the transition state of the gas-phase protolysis Rh(CH2CHCH2)3 + HN(CH3)2 → Rh(CH2CHCH2)2(N(CH3)2) + CH3CHCH2 (reaction path with spin multiplicity 1) was studied in ωB97X-D3(BJ), where its absolute frequency of the imaginary mode equals 1310 1/cm and its q_Hirshfeld (first reactant fragment) equals 0.05 e.
the transition state of the gas-phase insertion SiH(CH3)3 + SiH2 → CH3Si(CH3)2SiH3 (singlet path) was studied in ωB97X-D3(BJ), where its absolute frequency of the imaginary mode equals 190 1/cm and its q_Hirshfeld (first reactant fragment) equals 0.15 e.